{"formula": "KCaBi2O6", "sg": "Pmc21", "case": "neutral O vacancy, O-rich", "xc": "GGA-PBEsol", "energy of formation [eV]": 0.8}
{"formula": "Cs2CdS2", "sg": "I4/mmm", "case": "neutral Cd vacancy, Cd-rich", "xc": "r2SCAN+rVV10", "energy of formation [eV]": 1.7}